Crystal	Space group	Method	B0 [GPa]
tetragonal V₂SF₄	P4/nmm	r²SCAN+U	26
cubic Mg₂As₂O₇ (magnesium diarsenate)	Fd3̄m	r2SCAN meta-GGA	207
tetragonal CuCo₃La₂Ge₄	P4̄m2	r2SCAN meta-GGA	104
orthorhombic CoVB	Pnma	r2SCAN meta-GGA	284